Computed values

2×1-reconstructed Si(100) with each dimer atom terminated by one H, reaction Si-H* + BCl3 → Si-BCl2* + HCl (ligand exchange on a hydrogen-ended surface), lateral cell area of 1.18 nm² by transition-state theory on rev-vdW-DF2//r2SCAN+rVV10 (remark: not checked against measurements) → log10 of the rate coefficient in s⁻¹ for crossing the barrier out of the adsorbed state at 300 °C 0.6, log10 of the rate coefficient in s⁻¹ for crossing the barrier out of the adsorbed state at 400 °C 2.3
otherwise clean Si0.5Ge0.5(001)-2×1, strained to the lattice of Si (−2.0%), reaction CH2* → CH* + H* (decomposition of an adsorbed fragment; the group's H moves to a surface Si atom that is two bonds from its site) bridging the two atoms of one dimer (Si and Si), 2.36 nm² cell by transition-state theory on HSE06-D3(BJ)//r2SCAN+rVV10 (remark: r2SCAN+rVV10 missed its lab check on barriers; one random arrangement of the alloy) → base-10 logarithm of the barrier-crossing rate constant in s⁻¹ at 400 °C -4.8, base-10 logarithm of the barrier-crossing rate constant in s⁻¹ at 600 °C -0.7, base-10 logarithm of the barrier-crossing rate constant in s⁻¹ at 800 °C 1.9, base-10 logarithm of the barrier-crossing rate constant in s⁻¹ at 1000 °C 3.7
Ge(111) surface covered with adsorbed hydrogen, reaction H* + H* → H2(g) (recombinative desorption) at two neighbouring top atoms (Ge-H and Ge-H), lateral cell area of 1.25 nm² by transition-state theory on RPBE//r2SCAN+rVV10 (remark: r2SCAN+rVV10 missed its lab check on barriers) → base-10 logarithm of the barrier-crossing rate constant in s⁻¹ at 300 °C 0.4, base-10 logarithm of the barrier-crossing rate constant in s⁻¹ at 400 °C 2.3, base-10 logarithm of the barrier-crossing rate constant in s⁻¹ at 500 °C 3.7
hydroxylated α-cristobalite SiO<sub>2</sub>(101) with 4.9 single silanols per nm², reaction O-Si(nPr)Cl2* + H2O → O-SiCl2(OH)* + C3H8 (co-reactant's ligand exchange; following O-H* + Si(nPr)Cl3 → O-Si(nPr)Cl2* + HCl; the grafted Si is bonded to one O of the surface), lateral cell area of 1.63 nm² by transition-state theory on rev-vdW-DF2//r2SCAN+rVV10 (remark: r2SCAN+rVV10 missed its lab check on barriers; a higher saddle may lie on the way) → log10 of the rate coefficient in s⁻¹ for crossing the barrier out of the adsorbed state at 300 °C -6.9, log10 of the rate coefficient in s⁻¹ for crossing the barrier out of the adsorbed state at 400 °C -4.2
β-Si3N4(0001) with 6.0 OH and 6.0 NH per nm², etch step (*N)SiF3 + HF(g) + H2O(g) → *NH + H2O(g) + SiF4(g) (HF breaking the last Si-N back bond, with H2O as the proton's relay; once the site has reacted with 2 HF), 1.50 nm² cell by transition-state theory on HSE06-D3(BJ)//r2SCAN+rVV10 with a ωB97M-V cluster correction (remark: r2SCAN+rVV10 missed its lab check on barriers; the surface is metastable, as it has a lower form) → common logarithm of the rate coefficient in s⁻¹ for crossing the barrier from the adsorbed state at 25 °C -11.1, common logarithm of the rate coefficient in s⁻¹ for crossing the barrier from the adsorbed state at 250 °C -1.4, common logarithm of the rate coefficient in s⁻¹ for crossing the barrier from the adsorbed state at 600 °C 3.7
H-terminated 4H-SiC(000-1), reaction H* + H* → H2(g) (recombinative desorption) at two neighbouring top atoms (C-H and C-H), lateral cell area of 0.98 nm² by transition-state theory on r2SCAN+rVV10 (remark: this method missed its lab check on barriers; a spin crossing wasn't calculated) → base-10 logarithm of the barrier-crossing rate constant in s⁻¹ at 1100 °C -1.5, base-10 logarithm of the barrier-crossing rate constant in s⁻¹ at 1350 °C 1.0, base-10 logarithm of the barrier-crossing rate constant in s⁻¹ at 1600 °C 2.8